Simulation summary

[r2SCAN+rVV10] NiSn (Pnma), (100) face, slab thickness = 8.8 Å: specific surface energy = 1.57 J m⁻²
[PBE+D3] ordered Mg0.6Zn0.4O (C2/m), (100) face, slab thickness = 13.1 Å (remark: doubtful: it includes the strain energy of another functional's geometry): specific surface energy = 2.93 J m⁻²
[DFT (PBEsol)] PtNiSi2 (Pmc2_1), (010) face, slab thickness = 17.6 Å (remark: doubtful: it includes the strain energy of another functional's geometry): specific surface energy = 2.46 J m⁻²
[SevenNet-l3i5 (machine-learned potential)] TiVO4 (P-42_1m), (100) face, slab thickness = 4.6 Å: specific surface energy = 0.68 J m⁻²
[DFT (PBE)] WGeSi (P4/mmm), (110) surface, 9.2 Å film (remark: doubtful: it includes the strain energy of another functional's geometry): specific surface energy = 1.91 J m⁻²
[rSCAN] face-centered cubic palladium, (111) face, slab thickness = 17.9 Å (remark: doubtful: it includes the strain energy of another functional's geometry): specific surface energy = 1.49 J m⁻²; vs observed: Pd (fcc, Fm-3m): mean surface energy 2.1 J/m²
[PET-OMat-S (machine-learned potential)] Ca2InN (Cmcm), (001) face, slab thickness = 7.5 Å: specific surface energy = 0.53 J m⁻²
[r2SCAN meta-GGA] Ta3Ge5Si (C2), (001) face, slab thickness = 6.8 Å (remark: doubtful: it includes the strain energy of another functional's geometry): specific surface energy = 1.88 J m⁻²
[DFT (PBE)] marcasite-type ruthenium diantimonide, (010) face, slab thickness = 16.7 Å (remark: doubtful: it includes the strain energy of another functional's geometry): specific surface energy = 1.16 J m⁻²
[RPBE+D3] anti-ThCr2Si2-type La2BiO2, (100) face, slab thickness = 8.2 Å (remark: doubtful: it includes the strain energy of another functional's geometry): specific surface energy = 0.93 J m⁻²
[DFT-LDA] L10 titanium monoaluminide, (110) face, slab thickness = 8.0 Å (remark: doubtful: it includes the strain energy of another functional's geometry): specific surface energy = 1.95 J m⁻²
[MACE-MPA-0 (machine-learned potential)] PtCuSn2 (Pnnm), (010) surface, 7.1 Å film: specific surface energy = 0.70 J m⁻²
[DFT (PBE)] zinc germanium dinitride (R3m), (11-20) face, slab thickness = 9.7 Å: specific surface energy = 1.05 J m⁻²
[optB88-vdW] Pt3Hg (Pm-3m), (111) face, slab thickness = 6.9 Å: specific surface energy = 1.57 J m⁻²
[DFT (PBEsol)] AlBN2 (R3m), (11-20) face, slab thickness = 5.7 Å (remark: doubtful: it includes the strain energy of another functional's geometry): specific surface energy = 0.51 J m⁻²
[DFT-LDA] w-BN (P63mc), (11-20) surface, 12.8 Å film (remark: doubtful: it includes the strain energy of another functional's geometry): specific surface energy = 2.75 J m⁻²